Computed values

Q: What does HSE06 give for C2N3Ti8(110) [C2/m] (d_slab = 5.1 Å) (remark: doubtful: it includes the strain energy of another functional's geometry)?
A: The γ_surf is 2.56 J m-2.

Q: What does HSE06 give for the (001) surface of CrAl12 [Im-3] (3.7 Å film) (remark: doubtful)?
A: The net spin moment is 0.39 μB per atom.